Calculations on F4H2Rb2Si in C2/m, monoclinic with r²SCAN yield a NN Si–H separation of 1.52 angstrom, a NN Si–F separation of 1.75 angstrom and a NN Rb–F separation of 2.87 angstrom.
With r²SCAN, we obtain for Sr2CaNi7B2 in R-3m a calculated E_gap of 0.00 eV.
With r²SCAN, we obtain for K2Ni2S4U in C2/m, monoclinic a calculated band gap in the presence of spin-orbit coupling of 0.00 eV.
With r²SCAN, we obtain for Al3FeHf2 in R-3m, rhombohedral a saturation magnetization of 0.22 T and a spin polarisation P(E_F) of 7 %.
Calculations on KS3Sb in P21, monoclinic with r2SCAN+rVV10 yield an energy spacing of the two uppermost valence bands of 0.24 eV.
With r²SCAN, we obtain for Th3B2N3 in Cmmm a NN B–N separation of 1.51 angstrom and a NN Th–N separation of 2.43 angstrom.
With r²SCAN, we obtain for BaCaPtSi3 in Fmmm, orthorhombic an abs. cross section per particle volume (small sphere in water, 400–700 nm) of 13 μm²/μm³ and an abs. cross section per particle volume (small sphere in water, 700–1350 nm) of 8.0 μm²/μm³.
Calculations on IrRhScZn in Pmmm, orthorhombic with r²SCAN yield a NN Ir–Zn separation of 2.67 angstrom and a NN Sc–Rh separation of 2.67 angstrom.